Computed values

W [Im-3m], stretched along [110], otherwise unconstrained by r2SCAN → interatomic distance for the most elongated W–W neighbor pair under 12.5% tensile strain 2.956 Å, interatomic distance for the most elongated W–W neighbor pair under 15% tensile strain 2.999 Å, interatomic distance for the most elongated W–W neighbor pair under 17.5% tensile strain 3.044 Å, interatomic distance for the most elongated W–W neighbor pair under 20% tensile strain 3.089 Å